DFT results

r2SCAN+rVV10 predicts that NbPd3Zn2 (space group P4/mmm) has a N(E) within ~0.2 eV of E_F of 0.372 states/eV per atom.
optB86b-vdW gives Mg3IrCu (space group Cmcm) a N(E) within ~0.2 eV of E_F of 0.410 states/eV per atom.
r2SCAN gives a (010)-oriented slab of TiRu3Al2 (approx. thickness: 13 Å, orientation: {110} (parent cubic basis), substitution: Ag for outermost Al) a N(E) within ~0.2 eV of E_F of 0.882 states/eV per atom.
N12-SX predicts that La2ScZn (space group P4mm) has a N(E) within ~0.2 eV of E_F of 0.797 states/eV per atom and an average Fermi velocity of 4.321 10⁵ m/s.
r2SCAN gives the (010) facet of SrAu3Sn3 (space group Pmmn) (film 11.2 angstroms in thickness) a N(E) within ~0.2 eV of E_F of 0.331 states/eV per atom.
r2SCAN gives the (110) facet of Ti2Mo6Al (space group C2/m) (film 8.3 angstroms in thickness) a N(E) within ~0.2 eV of E_F of 0.949 states/eV per atom.
HSE06 predicts that the (11-20) surface of TiTaZnC (space group R3m) (9.2 Å film) has a N(E) within ~0.2 eV of E_F of 0.372 states/eV per atom.
HSE06 predicts that La3Bi2Te (space group P-3m1) has a N(E) within ~0.2 eV of E_F of 0.330 states/eV per atom.